Crystal & Theory & Remark & Thermochemical threshold energy at 0 K [eV] \\
\hline
the gas-phase dissociative electron attachment e⁻ + PbOF2 → PbOF⁻ + F & B2GP-PLYP-D3(BJ)//ωB97X-D3(BJ) & not checked against measurements & -0.86 \\